Simulation summary

amorphous InGaZnO4 (cooled at 3 K/ps), In atom (bonded to 6 O at 2.10 to 2.35 Å), defect-free, quenched sample 8
functional: r²SCAN
remark: such values missed their lab check, which had only other elements; a learned potential made the glass
indium-115 quadrupolar coupling C_Q: -225 MHz
EFG tensor asymmetry: 0.30